harmonic transition-state theory on rev-vdW-DF2 gives the reaction Mo(N(CH3)2)4* → Mo(N(CH3)2)3* + N(CH3)2* on Si-terminated tetragonal MoSi2(112) precovered with 19.4 Mo per nm² (1.65 nm² surface supercell) (remark: this method missed its lab check on clean surfaces' barriers; may be too fast, as any rise to the separated fragments isn't counted) a log10 k_fwd (s⁻¹) at 200 °C of 9.5, a log10 k_fwd (s⁻¹) at 300 °C of 10.1, a log10 k_fwd (s⁻¹) at 400 °C of 10.5 and a log10 of the reactive sticking coefficient at 300 °C of 0.0.